According to BEEF-vdW, MgAgAlSe$_{3}$ in Cc (remark: doubtful: it includes the strain energy of another functional's geometry) has a total energy with respect to the Cm configuration with 71% unlike-atom pairs of -8.693 meV per atom.
At the TM level, AgCdInSe$_{3}$ in Cm (Cm order with 57% unlike pairs) (remark: doubtful: it includes the strain energy of another functional's geometry) shows a total energy with respect to the Cm configuration with 71% unlike-atom pairs of 4.379 meV per atom.
According to r²SCAN, InAlBSb3 in Cm (Cm order with 57% unlike pairs) (remark: doubtful: it includes the strain energy of another functional's geometry) has a total energy with respect to the Cm configuration with 71% unlike-atom pairs of 7.505 meV per atom.
According to r²SCAN, AgCdGaTe$_{3}$ in Cc has a total energy with respect to the Cm configuration with 71% unlike-atom pairs of -0.842 meV per atom.
At the B3LYP level, CuZnGaSe$_{3}$ in Cm (Cm order with 57% unlike pairs) (remark: doubtful: it includes the strain energy of another functional's geometry) shows a total energy with respect to the Cm configuration with 71% unlike-atom pairs of 30.73 meV per atom.